r2SCAN+rVV10 run on 6R-tantalum(IV) sulfide, nitrogen-on-sulfur substitution (site 1 of 4), substitution level 1/16 (remark: doubtful: the cells may differ in a second way, such as a distortion that only some of them made, so their differences needn't come from the stated change) finished: substitutional energy = 0.46 eV
r2SCAN+SOC run on fluorite-type platinum dialuminide, antimony-on-aluminum substitution, substitution level 1/16 finished: substitutional energy = 1.05 eV
HSE06 hybrid DFT run on RbInAs [C2/m, #12], silicon-on-indium substitution, substitution level 1/12 (remark: doubtful: it includes the strain energy of another functional's geometry) finished: substitutional energy = 1.40 eV
r2SCAN meta-GGA run on Y₄As₃Te [Pmmm, #47], selenium-on-tellurium substitution, substitution level 1/4 finished: substitutional energy = -1.16 eV
r2SCAN meta-GGA run on Y₂GeMoO₈ [I4̄, #82], indium-on-germanium substitution, substitution level 1/4 finished: substitutional energy = 3.29 eV
MACE-MPA-0 (machine-learned potential) run on Ba₃Mg₂As₄ [C2/m, #12], strontium-on-barium substitution (6-fold site), substitution level 1/12 finished: substitutional energy = -0.01 eV
HSE06 hybrid DFT run on TiNb₃C₂N₂ [R3m, #160], oxygen-on-carbon substitution (next to 3 Nb and 3 Ti), substitution level 1/8 finished: substitutional energy = -2.58 eV
DFT (PBEsol) run on Ca4Al6O13 [I-43m], Cu substituting for Al, 1 in 12 finished: substitutional energy = 7.24 eV
DFT (PBEsol) run on CrMnAl [I4mm, #107], niobium-on-chromium substitution, substitution level 1/9 finished: substitutional energy = 0.65 eV
r2SCAN meta-GGA run on palladium diselenide [Pbca, #61], beryllium-on-palladium substitution, substitution level 1/8 (remark: doubtful: it includes the strain energy of another functional's geometry) finished: substitutional energy = 0.32 eV
MACE-MPA-0 (machine-learned potential) run on Ba2MgBiO6 [Fm-3m], Ca substituting for Mg, 1 in 4 finished: substitutional energy = -0.45 eV
SG4 run on A15 Mo₃Ge [Pm3̄n, #223], indium-on-molybdenum substitution, substitution level 1/24 (remark: doubtful: it includes the strain energy of another functional's geometry) finished: substitutional energy = 2.76 eV
DFT (PBEsol) run on SrRuIr₂Ga₄ [R3̄m, #166], calcium-on-strontium substitution, substitution level 1/4 finished: substitutional energy = -0.03 eV
MS-PBEl run on Sn₃Ge₄Si₅ [Pm, #6], arsenic-on-germanium substitution (next to 2 Ge and 2 Si), substitution level 1/8 (remark: doubtful: it includes the strain energy of another functional's geometry) finished: substitutional energy = 0.44 eV
DFT (PBEsol) run on K₂CuP [Cmcm, #63], nickel-on-copper substitution, substitution level 1/8 finished: substitutional energy = 0.59 eV
r2SCAN meta-GGA run on Ba₂LaTi₃O₉ [P2/m, #10], niobium-on-titanium substitution (site 2 of 2), substitution level 1/6 finished: substitutional energy = 1.77 eV
optB88-vdW run on TaCo₂Al [Fm3̄m, #225], arsenic-on-aluminum substitution, substitution level 1/8 (remark: doubtful: it includes the strain energy of another functional's geometry) finished: substitutional energy = 1.82 eV
MACE-MPA-0 (machine-learned potential) run on Zn6SSe5 [Pmm2], In substituting for Zn (site 3 of 4), 1 in 24 finished: substitutional energy = 0.68 eV
OFR2 run on ordered PbS₀.₅Se₀.₂₅Te₀.₂₅ [R3̄m, #166], bismuth-on-lead substitution (next to 3 S and 3 Se), substitution level 1/16 (remark: doubtful: it includes the strain energy of another functional's geometry) finished: substitutional energy = 1.10 eV
r2SCAN meta-GGA run on Ti₃Ir₂Sn₃ [P6̄2m, #189], niobium-on-titanium substitution, substitution level 1/9 finished: substitutional energy = 0.70 eV
vdW-DF2 run on BaNiGe [Pnma, #62], silicon-on-germanium substitution, substitution level 1/8 (remark: doubtful: it includes the strain energy of another functional's geometry) finished: substitutional energy = 0.11 eV
r2SCAN meta-GGA run on LiVSe₂ [R3m, #160], iron-on-vanadium substitution, substitution level 1/7 (remark: doubtful: the cells may be in different spin or electronic states, so their differences needn't come from the stated change) finished: substitutional energy = 0.21 eV
DFT (PBEsol) run on pilsenite (Bi₄Te₃), lutetium-on-bismuth substitution (3-fold site), substitution level 1/16 finished: substitutional energy = -0.49 eV
HSE06 hybrid DFT run on Ba₂SrRuO₆ [R3̄, #148], fluorine-on-oxygen substitution, substitution level 1/18 (remark: not the ground state; doubtful: the cell isn't fully relaxed) finished: substitutional energy = -3.28 eV